* ordered IrGa₀.₂Al₀.₈ in P4/mmm, [110]–[001] shear strain: +3%: CHGNet 0.3.0 (machine-learned potential) energy relative to the unstrained cell 2.733 meV/atom, shear stress 1.998 GPa
* ordered PtSe₁.₆Te₀.₄ in P3m1: r²SCAN+rVV10 volume 21.7 Å³ per atom